| crystal | symmetry | method | Hill shear modulus [GPa] | modulus of elasticity (Hill average) [GPa] | C11 [GPa] | C12 [GPa] | C44 [GPa] | frequency of the highest optical mode at Γ in the computed cell [cm-1] |
|---|---|---|---|---|---|---|---|---|
| half-Heusler ScNiSb | F-43m | PBEsol | 72.78 | 180.3 | 217.6 | 63.74 | 70.13 | 260.6 |